- CoNiB (P4/mbm): r2SCAN mean linear thermal expansion coefficient at 300 K within the full quasi-harmonic approximation (r2SCAN) 10.5 ppm/K, fraction of the positive contribution to thermal expansion canceled by modes with negative Grüneisen parameters at 300 K (r2SCAN) 0.00 %
- N₂ScTi (R3̄m, #166): r2SCAN mean linear thermal expansion coefficient at 300 K within the full quasi-harmonic approximation (r2SCAN) 7.6 ppm/K, fraction of the positive contribution to thermal expansion canceled by modes with negative Grüneisen parameters at 300 K (r2SCAN) 0.00 %
- Ca₂S₄Sn (Pbam, #55): r2SCAN+rVV10 mean linear thermal expansion coefficient at 300 K within the full quasi-harmonic approximation (r2SCAN) 13.7 ppm/K, fraction of the positive contribution to thermal expansion canceled by modes with negative Grüneisen parameters at 300 K (r2SCAN) 0.00 %
- N₂P₂Th₃ (R3̄m, #166): r2SCAN mean linear thermal expansion coefficient at 300 K within the full quasi-harmonic approximation (r2SCAN) 6.7 ppm/K, fraction of the positive contribution to thermal expansion canceled by modes with negative Grüneisen parameters at 300 K (r2SCAN) 0.00 %
- Au₂Ta (I4/mmm, #139): r2SCAN mean linear thermal expansion coefficient at 300 K within the full quasi-harmonic approximation (r2SCAN) 11.7 ppm/K, fraction of the positive contribution to thermal expansion canceled by modes with negative Grüneisen parameters at 300 K (r2SCAN) 0.00 %